We ran r2SCAN on monoclinic ordered InP0.5As0.5 in Cc, #9 and found that its calculated largest E_g near the Fermi energy is 0.529 eV and its calculated energy gap between occupied and unoccupied states is 0.529 eV.